DFT results

- amorphous In-Ga-Zn-O (In:Ga:Zn = 4:1:1), O atom (neighbours Ga at 1.88 Å (which has 5 O), Zn at 1.92 Å (4 O), In at 2.07 Å (5 O)), no defects, quench no. 5, restructured to lower energy, spectral broadening 1 eV, energy calibration based on the experimental peak position of ZnO: r2SCAN with half a core hole (remark: such values missed their lab check; a learned potential made the glass) rising-edge energy at 0.25 Mb in the O K-edge absorption spectrum 531.52 eV, O K-edge XAS intensity-weighted average energy (IWAE, 528–548 eV) 539.09 eV, O K-edge NEXAFS peak position (1st of 4) 534.8 eV, O K-edge XAS peak position (peak 2 of 4) 540.0 eV, E_peak (O K-edge absorption, peak 3 of 4) 542.7 eV, O K-edge XAS peak position (4th of 4 peaks) 544.9 eV
- InGaZnO4 (amorphous, quench rate = 270 K/ps), O atom (neighbours Zn at 1.86 Å (which has 3 O), Ga at 1.92 Å (4 O), Zn at 2.14 Å (5 O), In at 2.27 Å (5 O); 3.47 Å from the defect) at an O vacancy (charge +2; the missing O was bonded to 1 In and 2 Zn; nearest metals Zn at 2.6 Å, Zn at 2.7 Å, In at 3.1 Å, Zn at 3.5 Å and Ga at 3.6 Å), broadening width 1 eV, energies corrected to reproduce the experimental peak in ZnO: r2SCAN with half a core hole (remark: such values missed their lab check; a learned potential made the glass; includes a lasting rearrangement of the glass) rising-edge energy at 0.25 Mb in the O K-edge absorption spectrum 532.06 eV, O K-edge XAS intensity-weighted average energy (IWAE, 528–548 eV) 538.70 eV, O K-edge NEXAFS peak position (1st of 5) 533.7 eV, O K-edge XAS peak position (peak 2 of 5) 535.0 eV, E_peak (O K-edge absorption, peak 3 of 5) 537.0 eV, O K-edge XAS peak position (4th of 5 peaks) 539.7 eV